Computed values

With r²SCAN+rVV10, we obtain for a P atom (in PH2; bonded to 2 H, and to 2 Ir of the surface) of reacted PH3 (split into PH2 (on Ir) and H (on Ir)) on bare Ir(111) (coverage 0.98 per nm²) (remark: other products may be lower) a bond length P-H of 1.41 Å, a shortest bond length P-Ir (to the surface) of 2.25 Å, a longest bond length P-Ir (to the surface) of 2.27 Å and a height above the adsorbate-free surface's top heavy atom of 1.9 Å.

With r²SCAN+rVV10, we obtain for a surface P atom (bonded to H, P and 2 In; 0.4 Å below the surface's top heavy atom; one of 4 alike) of InP(100)-(2×2), ending in P dimers with one H each a bond length P-H of 1.42 Å, a bond length P-P of 2.24 Å and a bond length P-In of 2.64 Å.

With HSE06 at r²SCAN's lattice, we obtain for the P_Si–H_i pair in hafnon (HfSiO4) (defect charge 0, Cs point symmetry) a bond length P-H (at the defect) of 1.387 Å.

With r²SCAN+rVV10, we obtain for a P atom (bonded to 3 H) of gaseous phosphine (PH3) (isolated gas-phase molecule) a bond length P-H of 1.42 Å.

With r²SCAN+rVV10, we obtain for a P atom (bonded to 3 H, and to Mo of the surface) of intact adsorbed PH3 on Mo(110) surface with a 1/2 ML (2×1) oxygen overlayer in threefold sites (adsorbed at an areal density of 0.89/nm²) a bond length P-H of 1.41 Å, a bond length P-Mo (to the surface) of 2.50 Å and a height above the adsorbate-free surface's top heavy atom of 1.4 Å.

With r²SCAN+rVV10, we obtain for a P atom (bonded to 3 H, and to Ru of the surface) of intact adsorbed PH3 on (2×2)-O_hcp/Ru(0001) at θ_O = 0.25 (adsorbed at an areal density of 0.99/nm²) (remark: at best metastable, as a reacted form is lower) a bond length P-H of 1.41 Å, a bond length P-Ru (to the surface) of 2.30 Å and a height above the adsorbate-free surface's top heavy atom of 1.1 Å.

Calculations on the P_Si–H_i pair in α-quartz SiO2 (defect charge 0, C1 point symmetry) with HSE06 at r²SCAN's lattice yield a bond length P-H (at the defect) of 1.402 Å.